Calculated properties

## tetragonal In₂AlGaS₄ in I4̄2m
HSE06 results
formation energy: -0.81 eV per atom